Calculated properties

Mn<sub>4</sub>OsSi (manganese osmium silicide) (P2/m) by DFT-HSE06 -> calculated band gap E<sub>g</sub> 0.00 eV
MoSi<sub>3</sub>C<sub>4</sub> (Pmm2), neutral vacancy on the Si sublattice (site 2 of 2), 32-atom cell by HSE12s -> mean density of states in a window of roughly ±0.4 eV centred on E<sub>F</sub> 0.289 states/eV per atom